Q: What does r2SCAN, for one domain at 0 K give for sillenite-type Bi12GeO20?
A: The magnitude of the longitudinal piezoelectric coefficient d_33 along c is 0.0 pC/N.